DFT results

When Co$_{3}$Fe$_{4}$Mn in Pmmm (in the unit cell of Fe$_{4}$Pt$_{3}$Mn) is calculated with HISS, the net magnetic moment μ is 2.87 Bohr magnetons per atom.
We ran GGA-PBEsol on AgNaIn2Se4 in I-42m (remark: doubtful) and found that its directionally averaged hole effective mass (harmonic mean) is 0.222 m₀.